Calculated properties

crystal  symmetry  system  method  result
Zr2CS MAX phase  P63/mmc  -  GGA-PBEsol  ΔHf -1.5 eV atom⁻¹
Sr3InP3 (strontium indium phosphide)  Pnma, #62  -  r²SCAN+rVV10  largest eigenvalue of κ_lat (r2SCAN, phonon BTE, T = 300 K) 3.31 W/(m·K)
Ti3Tl  I4/mmm  -  r2SCAN meta-GGA  ρ_calc 7.85 g/cm^3; E_compound − E_competing phases 13 meV atom⁻¹; cohesive energy of the solid 4.09 eV atom⁻¹; density of states at the Fermi energy 0.56 per eV per atom
YCo4B (yttrium cobalt boride)  P6/mmm, #191  (21-31) slab  r2SCAN meta-GGA  specific surface energy 2.2 J m⁻²
HfWSi (hafnium tungsten silicide)  P-62m, #189  -  r2SCAN meta-GGA  spectral width of the hyperbolic region 0.00 eV; C*ab 4; CIELAB lightness 74.1; CIE a* -4; colour coordinate b* -1; minimum plasma frequency over polarization directions 2.32 eV
Y3Hf2N4  P-3m1  -  rev-vdW-DF2  magnetic moment 0.0 μ_B/atom
Fe5Pt  Cmmm  (130) surface  r2SCAN meta-GGA  specific surface energy 2.5 J m⁻²
Cu2HgGeTe2Se2  C2  -  HSE06 hybrid DFT  calculated minimum direct band gap 0.42 eV; calculated band-gap energy (incl. SOC) 0.31 eV